DFT results

We ran r2SCAN on hexagonal U$_{3}$MnSb$_{5}$ (P6$_{3}$/mcm) and found that its D(E$_{F}$) is 0.53 per eV per atom. We ran r2SCAN on tetragonal V$_{4}$Pt$_{5}$Zn (P4/mmm) and found that its D(E$_{F}$) is 0.64 per eV per atom. We ran r2SCAN on Cu2InSn2 (C2/c) and found that its D(E$_{F}$) is 0.30 per eV per atom. When orthorhombic La$_{3}$GeSi (Pmmn) is calculated with r2SCAN, the D(E$_{F}$) is 0.70 per eV per atom. When rhombohedral MnZr$_{4}$S$_{8}$ (R-3m) is calculated with r2SCAN, the D(E$_{F}$) is 0.32 per eV per atom. When tetragonal LaTc$_{2}$Al$_{2}$B (P4/mmm) is calculated with r2SCAN, the D(E$_{F}$) is 0.54 per eV per atom. We ran r2SCAN on hexagonal TiTa$_{2}$B$_{6}$ (P6/mmm) and found that its D(E$_{F}$) is 0.23 per eV per atom. We ran r2SCAN+rVV10 on trigonal Sb$_{3}$Te$_{2}$S (P-3m1) and found that its D(E$_{F}$) is 0.003 per eV per atom. When L1₁-ordered PtCu is calculated with r2SCAN, the D(E$_{F}$) is 0.38 per eV per atom. We ran r2SCAN on Ag8Au2Ga (C2/m) and found that its D(E$_{F}$) is 0.27 per eV per atom. When Sr2LaRh4Sb3 (P-4m2) is calculated with r2SCAN, the D(E$_{F}$) is 0.48 per eV per atom. When tetragonal Fe$_{2}$NiPt$_{9}$ (P4/mmm) is calculated with r2SCAN, the D(E$_{F}$) is 0.75 per eV per atom. When orthorhombic Pd$_{5}$In$_{2}$Al (Pbam) is calculated with r2SCAN, the D(E$_{F}$) is 0.35 per eV per atom. When orthorhombic Sc$_{5}$CoGa$_{2}$ (Pbam) is calculated with r2SCAN, the D(E$_{F}$) is 0.44 per eV per atom. When cubic MnAuZn$_{2}$ (Fm-3m) is calculated with r2SCAN, the D(E$_{F}$) is 0.28 per eV per atom. We ran r2SCAN on orthorhombic RhPt$_{3}$ (Cmmm) and found that its D(E$_{F}$) is 1.42 per eV per atom. We ran r2SCAN on cubic MgMnPdAu (F-43m) and found that its D(E$_{F}$) is 0.28 per eV per atom. When triclinic NiMo$_{6}$Se$_{8}$ (P1) is calculated with r2SCAN, the D(E$_{F}$) is 0.18 per eV per atom. We ran r2SCAN on monoclinic LiSr$_{6}$Ru$_{2}$O$_{12}$ (C2/m) and found that its D(E$_{F}$) is 0.30 per eV per atom. When tetragonal Y$_{5}$ZnTe$_{4}$ (I4/m) is calculated with r2SCAN+rVV10, the D(E$_{F}$) is 0.32 per eV per atom. We ran r2SCAN on orthorhombic MgAlSi (Pnma) and found that its D(E$_{F}$) is 0.24 per eV per atom. When trigonal CaAl$_{2}$Sn$_{2}$ (P-3m1) is calculated with r2SCAN, the D(E$_{F}$) is 0.14 per eV per atom. When Sc5MgP6 (C2/m) is calculated with r2SCAN, the D(E$_{F}$) is 0.21 per eV per atom. We ran r2SCAN on ZrTiGa (P63/mmc) and found that its D(E$_{F}$) is 0.85 per eV per atom.